At the DFT-PBEsol level, a Te substitutional on As in Ga$_6$N$_2$P$_3$As (P3m1, No. 156) (sublattice concentration 1/4) (remark: doubtful) shows a substitutional energy of 1.00 eV.